Calculated properties

clean NiSi(010) surface (indexed in Pnma with b as the shortest axis), surface Ni atom (bonded to 4 Si, and to Cl of the adsorbate; 0.2 Å above the adsorbate-free surface's top heavy atom) beside intact adsorbed SiMe3Cl, at a coverage of 0.89/nm² / RPBE ΔSCF on r²SCAN+rVV10 geometries (remark: its lab check passed, but had no case like this; the thin slab distorts; the surface is metastable, as it has a lower form; at best metastable, as a reacted form is lower) / core-level Ni 2p3/2 binding-energy shift (relative to the substrate's own line) -0.87 eV
bare NiAl (110) substrate, Ni atom (bonded to 4 C, and to 2 Ni and 2 Al of the surface) of intact adsorbed Ni(CO)4, at a coverage of 1.08/nm² / PBEsol ΔSCF on r²SCAN+rVV10 geometries (remark: not checked against measurements; partly dissociated, with a bond stretched by over 18%; at best metastable, as a reacted form is lower; less sure for a transition metal in a compound) / core-level Ni 2p3/2 binding-energy shift (relative to Ni bonded to 4 C in gaseous Ni(CO)4, after adding the adsorbate-free surface's work function) -2.81 eV
gaseous tetrakis(trifluorophosphine)nickel (Ni(PF3)4), Ni atom (bonded to 4 P), molecule in vacuo / r²SCAN ΔSCF on r²SCAN+rVV10 geometries (remark: its lab check passed, but lacked some of these elements; less sure for a transition metal in a compound) / core-level Ni 2p3/2 binding-energy shift (relative to Ni bonded to 4 C in gaseous Ni(CO)4) 0.22 eV / initial-state part of the Ni 2p3/2 shift (relative to Ni bonded to 4 C in gaseous Ni(CO)4) -0.01 eV / final-state (screening) part of the Ni 2p3/2 shift (relative to Ni bonded to 4 C in gaseous Ni(CO)4) 0.23 eV